First-principles data

rhombohedral Ga2B5As2Sb5 in R3m by HSE06 -> V/N 19 A^3/atom
rhombohedral Ga2Se2Te in R-3m, +1% (0001) biaxial strain by LDA -> minimum optical phonon frequency ω_min at the Γ point (imaginary modes negative) -40.07 cm^-1
Sc2S2Se in R-3m by SG4 -> one-third of the trace of the high-frequency dielectric tensor 7.594, directionally averaged long-wavelength refractive index 2.756, refractive index difference n_e − n_o -0.733
TiSnPtS6 in R3, +2.4% biaxial strain in the (0001) plane by r2SCAN+D3(BJ) -> average in-plane stress (σ_xx + σ_yy)/2 (tensile > 0) 3.319 GPa